formula & space group & system & functional & result \\
\hline
ordered Cd$_{0.5}$Hg$_{0.5}$Br$_{2}$ & C2/m & free-standing 2D crystal, 2-layer-thick film & PBE+D3(BJ) & cleavage energy E$_{cl}$ 0.2 J/m² \\
ilmenite ZnSnO$_{3}$ (0001) surface & - & d$_{slab}$ = 4.8 Å & PBE & surface formation energy 0.3 J/m² \\